When WCoP in Pnma is calculated with r²SCAN, the avg. Bader charge (W) is 0.90 e, the avg. Bader charge (Co) is -0.05 e and the avg. Bader charge (P) is -0.86 e.